Calculated properties

PBE+D3(BJ) run on Ag1 Cl4 Cs2 Li1 [P4mm] finished: hole mass (harmonic mean over directions) = 1.814 m_e, shear modulus (Hill average) = 6.86 GPa, Young's modulus (Hill average) = 18.38 GPa, highest zone-centre vibration of the computed cell = 376.4 cm⁻¹, Poisson's ratio (Hill average) = 0.341
rSCAN run on InBi2GaO6 [R3] finished: hole mass (harmonic mean over directions) = 2.801 m_e
mBJ run on Cd3 Mg1 O4 [Pm] finished: hole mass (harmonic mean over directions) = 1.085 m_e
r2SCAN+rVV10 run on Hf1 Se4 Zr1 [C2/m], sheet, 2L finished: hole mass (harmonic mean over directions) = 0.199 m_e
DFT-PBEsol run on Al2 As5 In3 [Imm2] finished: hole mass (harmonic mean over directions) = 0.082 m_e, shear modulus (Hill average) = 31.27 GPa, Young's modulus (Hill average) = 80.30 GPa, highest zone-centre vibration of the computed cell = 342.2 cm⁻¹, Poisson's ratio (Hill average) = 0.284, Vickers hardness (empirical estimate) = 4.722 GPa
revPBE run on NaAgCo2O4 [P-1] (remark: doubtful) finished: hole mass (harmonic mean over directions) = 4.535 m_e
LDA (VWN) run on antimony(III) telluride [R-3m], sheet, 3L (remark: doubtful: the gap is so narrow that the bands may be inverted) finished: hole mass (harmonic mean over directions) = 0.393 m_e